{"compound": "TaW2Mo2C5", "space_group": "P3m1", "system": "+3% shear strain between [0001] and [1-100]", "method": "DFT-PBEsol", "density of states within about 0.4 eV of the Fermi level [states/eV per atom]": 0.291, "energy relative to the unstrained cell [meV/atom]": 7.369, "shear stress [GPa]": 7.481}
{"compound": "Si2CGe", "space_group": "P3m1", "system": "at 8 GPa", "method": "GFN1-xTB (tight binding)", "remark": "doubtful: it relaxed to a cell whose proportions differ from the given one's by over 8%", "volume [Å³/atom]": 15.6}